First-principles data

Within HSE06+D3(BJ), C5H10N2Te2 (C2/c) (at 6 GPa) is found to have a calculated direct band gap of 2.008 eV and a hole effective mass (harmonic mean over directions) of 0.650 m₀.
Within PBEsol, ZnTe (F-43m) (+3.38% shear strain between [110] and [001]) is found to have a calculated direct band gap of 1.138 eV. Measurements on unstrained ZnTe (F-43m) find a band gap of 2.2 eV (approximate).
InSbS$_{3}$Se (P1) was studied in PBEsol (remark: doubtful: it relaxed to a cell whose proportions differ from the given one's by over 8%), where its calculated direct band gap equals 1.330 eV.
lutetium sulfide (Lu$_{2}$S$_{3}$) (Pnma) was studied in CAM-B3LYP, where its calculated direct band gap equals 4.290 eV and its median energy of optical transitions equals 9.391 eV.
Within r2SCAN, TiSi$_{4}$C$_{5}$ (R3m) (uniaxially strained by +1% along [1$\bar{1}$00]) is found to have a calculated direct band gap of 1.485 eV.
Li2ZnGeS4 (I-42m) was studied in OFR2, where its calculated direct band gap equals 2.365 eV. As measured, Li2ZnGeS4 (β, monoclinic, Pc) has a band gap of 3.49 eV.
Within PBEsol, RhSbS (Pmn21) (on the lattice of RhAsS) (remark: doubtful: the gap is so narrow that the bands may be crossed or inverted) is found to have a calculated direct band gap of 0.589 eV.
barium aluminum titanium oxide (BaAl$_{2}$TiO$_{6}$) (R32) was studied in B3PW91, where its calculated direct band gap equals 3.384 eV.
Tl$_{2}$SeCl$_{4}$Br$_{2}$ (I4/mmm) (under biaxial strain of -3% in the (001) plane) was studied in HSE06, where its calculated direct band gap equals 3.178 eV, its energy relative to the unstrained structure equals 4.760 meV per atom and its half-trace of the in-plane stress tensor (compression negative) equals -0.869 GPa.
Within r2SCAN+D3(BJ), AuAsS (Pca21) (+3% biaxial strain in the (001) plane, other dimensions held) is found to have a calculated direct band gap of 1.017 eV.
Within SCAN, VFe2Al (Fm-3m) is found to have a calculated direct band gap of 0.623 eV.
Within M06-HF, lanthanum yttrium scandium sulfide (La$_{2}$Y$_{3}$ScS$_{9}$) (P3m1) is found to have a calculated direct band gap of 6.850 eV.
Within EV93, LiLuNiGe (F-43m) (on the lattice of LiLuNiSi) is found to have a calculated direct band gap of 1.042 eV.
C12H10Se2 (P21/c) was studied in r2SCAN+D4, where its calculated direct band gap equals 2.277 eV.
W$_{4}$S$_{3}$Se$_{5}$ (Pm) (under biaxial strain of +0.8% in the (001) plane) was studied in HSE06@PBE, where its calculated direct band gap equals 1.779 eV.
Within LDA+U, strontium uranium cadmium oxide (Sr$_{2}$UCdO$_{6}$) (Fm$\bar{3}$m) is found to have a calculated direct band gap of 2.927 eV.
C$_{4}$Cl$_{4}$S$_{3}$ (P$\bar{1}$) was studied in HSE06+D3, where its calculated direct band gap equals 3.333 eV.
A two-dimensional structure of CdGe$_{5}$O$_{6}$ was studied in LDA, where its calculated direct band gap equals 1.440 eV.
Within GW (G₀W₀@PBE), cinnabar-type HgSe (P3221) (at 0.5 GPa) is found to have a calculated direct band gap of 1.349 eV. Measurements on HgSe (F-43m) at ambient pressure find a band gap of 0.0 eV (zero-gap material).
Within r2SCAN, Tl$_{2}$SiS$_{3}$ (C2/m) (at the lattice parameters of Cs$_{2}$SiS$_{3}$) is found to have a calculated direct band gap of 2.809 eV. Measurements on unstrained Tl2SiS3 (P-1) find a band gap of 2.6 eV.
Within HSE03, Ag3CuSe2 (R32) (-1.5% biaxial strain in the (11-20) plane, other dimensions held) is found to have a calculated direct band gap of 0.634 eV, an energy relative to the unstrained structure of 4.436 meV per atom and a half-trace of the in-plane stress tensor (compression negative) of -2.276 GPa.
Within HSE06, lutetium tantalum oxide (LuTaO$_{4}$) (Cmc2$_{1}$) (at the lattice parameters of LaTaO$_{4}$) is found to have a calculated direct band gap of 5.203 eV.
TlGaSSe (P6$_{3}$mc) (uniaxially strained by +2.4% along [11$\bar{2}$0]) was studied in SCAN0, where its calculated direct band gap equals 1.577 eV.
GeS$_{2}$ (I$\bar{4}$2d) (uniaxially strained by -3% along [001]) was studied in RS-DDH, where its calculated direct band gap equals 4.210 eV.
Within HSE06, TlVF8 (Amm2) is found to have a calculated direct band gap of 4.187 eV.
C$_{6}$H$_{3}$Cl$_{2}$NO$_{2}$ (P2$_{1}$/m) was studied in GW (G₀W₀@r2SCAN), where its calculated direct band gap equals 5.407 eV.
W3CrO12 (Cm) (+3% biaxial strain in the (001) plane, other dimensions held) was studied in PBEsol, where its calculated direct band gap equals 1.349 eV.
Within HSE06, sodium niobium oxide (NaNbO$_{2}$) (P$\bar{6}$m2) is found to have a calculated direct band gap of 2.597 eV and a hole effective mass (harmonic mean over directions) of 0.681 m₀.
InYAl2N4 (P3m1) (+3% biaxial strain in the (0001) plane) was studied in HSE06, where its calculated direct band gap equals 2.398 eV.
Within HSE06, sodium copper vanadium sulfide (NaCu$_{2}$VS$_{4}$) (P$\bar{4}$2m) is found to have a calculated direct band gap of 2.186 eV and a hole effective mass (harmonic mean over directions) of 0.758 m₀.
cesium thallium copper fluoride (CsTlCu$_{2}$F$_{4}$) (I222) was studied in HSE06, where its calculated direct band gap equals 4.003 eV.
Within GW (G₀W₀@HSE06), HfTeSe4 (C2/m) is found to have a calculated direct band gap of 1.147 eV.